r²SCAN gives Lu$_{2}$YAlO$_{6}$ (#148) a harmonic average of the effective mass of holes over crystal directions of 2.057 m_e.

LDA gives HfS$_{3}$ (hafnium trisulfide) (#11) (under uniaxial strain of -1.5% in the [100] direction) a harmonic average of the effective mass of holes over crystal directions of 0.675 m_e, a strain energy of 1.824 meV atom⁻¹ and a uniaxial stress (tension positive) of -2.112 GPa.

rVV10 gives C22H14N2 (P21/c) (at 1 GPa) (remark: doubtful) a harmonic average of the effective mass of holes over crystal directions of 2.030 m_e.

GGA-PBEsol predicts that MgHgCdS$_{3}$ (#156) has a harmonic average of the effective mass of holes over crystal directions of 0.254 m_e, a Hill-averaged shear modulus G$_{H}$ of 16.94 GPa, an E$_{Hill}$ of 46.42 GPa, a C11 of 89.37 GPa and a C12 of 49.27 GPa.